Crystal & Symmetry & System & Theory & Remark & Highest Γ-point phonon frequency [cm-1] \\
\hline
orthorhombic Cd3Be2Se5 & Imm2, orthorhombic & - & SevenNet-0+D3(BJ) (machine-learned potential) & without LO-TO splitting & 509 \\
C32H34N2O2S2 & P-1 & at 4.5 GPa & r²SCAN+D3(BJ) & without LO-TO splitting & 3284 \\